- bismuth triselenide (Bi₂Se₃) in Pnma: LDA conduction-band effective mass 0.15 m_0 [measured: Bi2Se3 (R-3m): electron mass 0.155 m_e]
- SnTi₃S₈ in P4̄, using the SnTi₃Se₈ cell parameters: BLYP (remark: doubtful: it relaxed to a cell whose proportions differ from the given one's by over 8%) conduction-band effective mass 2.13 m_0
- cubic zirconium oxide in Fm3̄m: GGA-PBEsol conduction-band effective mass 0.75 m_0
- Sc₄In₃N₇ in R3̄m, R3̄m ordering, 43% unlike pairs: GGA-PBE conduction-band effective mass 0.73 m_0
- Hf₃ZrS₆Se₂ in Pm, +4.5% (001) biaxial strain, out-of-plane dimension fixed: PBE+D3(BJ) conduction-band effective mass 0.66 m_0
- YSc₂InN₄ in P1: GGA-PBEsol conduction-band effective mass 0.28 m_0
- Ga₄P₃As in Cm, [010] axis strained uniaxially by -1.5%: revPBE+D3(BJ) (remark: doubtful) conduction-band effective mass 0.10 m_0
- MoSeTe in P63mc, at 2 GPa: LDA conduction-band effective mass 0.49 m_0